Calculated properties

We ran DSH on a neutral Cu interstitial in KHO (space group P2_1/c) (cell size N_atoms = 24) and found that its calculated widest gap near the Fermi level is 3.040 eV, its calculated gap between filled and empty levels is 2.928 eV, its net spin moment of the cell is 1 μB and its largest spin moment on one atom is 0.080 μB.
When the intermetallic PdZn3(100) surface (space group I4/mmm) (5.7 Å thick layer) is calculated with HSE06, the density of states within about 0.2 eV of the Fermi level is 0.279 states/eV per atom.
We ran HSE06 on the intermetallic V8Mo(101) surface (space group I4/mmm) (11.3 Å thick layer) and found that its density of states within about 0.2 eV of the Fermi level is 0.874 states/eV per atom.
We ran PBEsol on Ti2TaMn (space group P4/mmm) and found that its lowest optical phonon at the zone centre (negative if imaginary) is 132.0 cm⁻¹.
When the (11-20) surface of KNCO (space group R3m) (12.5 Å film) is calculated with r2SCAN, the surface energy is 0.2 J/m².
When the (10-10) face of manganese cobalt germanide (MnCoGe) (space group P-62m) (10.5 Å thick layer) is calculated with PBEsol, the density of states within about 0.2 eV of the Fermi level is 0.668 states/eV per atom, the spin polarisation near the Fermi level is -28.15 % and the largest spin moment on one atom is 3.422 μB.
When the intermetallic MgZrNi2Bi2(110) surface (space group I-42d) (10.9 Å thick layer) is calculated with PBEsol, the surface energy is 1.3 J/m².
When As incorporated on the Ge sublattice in scandium ruthenium germanide (Sc4Ru7Ge6) (space group Im-3m) (site fraction 1/12) is calculated with HSE06 (remark: doubtful: it includes the strain energy of another functional's geometry), the substitution energy is -0.9 eV.
When hafnium niobium palladium silicide (Hf2NbPd15Si3) (space group Cmmm) is calculated with PET-OMAD-S (machine-learned potential), the energy of mixing from NbPd5Si and HfPd5Si in the P4/mmm structure is -2.962 meV/atom.
We ran LDA on a neutral missing Co atom (site 3 of 3) in vanadium cobalt nickel silicide (V2Co3NiSi6) (space group R3m) (36-atom supercell, elemental reference states) (remark: doubtful: it includes the strain energy of another functional's geometry) and found that its formation energy is 2.8 eV.
When dysprosium manganese germanide (DyMn2Ge2) (space group I4/mmm) is calculated with rMS-RPBEl, the magnetic moment is 1.8 μB per atom.
When a neutral missing N atom (site 2 of 2) in Zr5C2N3 (space group I4/mmm) (50-atom supercell, elemental reference states) is calculated with LDA (remark: doubtful: it includes the strain energy of another functional's geometry), the formation energy is 3.9 eV.
We ran LDA on the (010) face of platinum nickel silicide (Pt6Ni5Si) (space group Cmmm) (17.3 Å thick layer) (remark: doubtful: it includes the strain energy of another functional's geometry) and found that its surface energy is 2.8 J/m².
When the Ga2SiS(110) surface (space group I-42d) (5.9 Å thick layer) is calculated with r2SCAN+D3(BJ)-ATM, the surface energy is 0.9 J/m².
When the intermetallic Y2NiZn(110) surface (space group P4/mmm) (9.7 Å thick layer) is calculated with PBEsol, the surface energy is 1.2 J/m².
We ran HSE06 on Mo2Pd10CuAg3 (space group Amm2) (remark: doubtful: it includes the strain energy of another functional's geometry) and found that its formation energy is -0.1 eV per atom.